DFT results

- TiMoC2 [P-6m2, #187]: DFT-r2SCAN mean atomic volume 10 A^3/atom